DFT results

With HSE06, we obtain for strontium yttrium fluoride (SrYF5) (C2/c) a calculated smallest valence-to-conduction band gap at the same k-point of 9.456 eV.
Calculations on Ba2HgSe2F2 (P-4m2) with r²SCAN yield an incompressibility of 49 GPa.
With PBEsol, we obtain for vanadium palladium gold sulfide (V2PdAuS4) (P312) (+0.5% strain applied along the [0001] axis) an electronic DOS in a window of about ±0.4 eV centered on the Fermi energy of 0.438 states/eV per atom, a strain energy E_s of 0.422 meV per atom and a stress along the uniaxial loading direction (positive for tension) of 1.901 GPa.
Calculations on In5SnSb2AsTe (P1) (under biaxial strain of +2% in the (001) plane) with r²SCAN yield a cell volume per atom of 35.1 A^3/atom.
Calculations on VTeS (P2/m) (FM state) with HSE06+D3(BJ) yield a net magnetic moment μ of 0.33 μB/atom.
Calculations on TiFe4Ir (F-43m) (spins parallel) with HISS yield a maximum atom-resolved spin moment of 3.017 Bohr magnetons.
With PBEsol, we obtain for ordered Ta0.5Nb0.5VO3 (R3) a lattice parameter a of 4.934 angstrom, a lattice parameter c of 15.06 angstrom, a mass density of 7.401 g/cc and a nearest-neighbor distance averaged over all atoms of 2.025 angstrom.
With r²SCAN, we obtain for tin telluride (SnTe) (P6_3/mmc) a calculated bandgap energy of 0.00 eV. Measurements on SnTe (rock salt) find a band gap of 0.18 eV (300 K, direct).
With PET-OMat-S (machine-learned potential), we obtain for sodium lanthanum tantalum oxide (NaLa2TaO6) (P2_1/c) (under biaxial strain of +0.8% in the (100) plane) a strain energy E_s of 1.138 meV per atom and a half-trace of the in-plane stress tensor (compression negative) of 1.541 GPa.
Calculations on Pd6Cu (R-3) with AM05 yield a cell volume per atom of 14.1 A^3/atom.
Calculations on Ta2MoCo8Ni intermetallic (P3m1) with EAM (force field) yield a lowest zone-center optical phonon frequency (negative if imaginary) of 16.85 cm-1.
With MS-B86bl, we obtain for Ca2Ti2As2OCl2 (I4/mmm) an electronic DOS in a window of about ±0.2 eV centered on the Fermi energy of 0.244 states/eV per atom, a spin polarisation of the electronic states near the Fermi level of 42.04 % and a maximum atom-resolved spin moment of 0.556 Bohr magnetons.
Calculations on Pb3GeS3Se (R3m) (on the lattice of Pb3SnS3Se) with r²SCAN yield a calculated smallest valence-to-conduction band gap at the same k-point of 0.832 eV.
Calculations on KScTe2 (R-3m) with AM05 yield a lowest zone-center optical phonon frequency (negative if imaginary) of 90.27 cm-1.
With r²SCAN, we obtain for vanadium iron sulfide (VFe5S8) (Pm) an electronic DOS in a window of about ±0.4 eV centered on the Fermi energy of 0.657 states/eV per atom.
With r²SCAN, we obtain for Mo2Al3 intermetallic (I4/mmm) (under biaxial strain of -2.4% in the (001) plane) (remark: doubtful) a strain energy E_s of 13.04 meV per atom.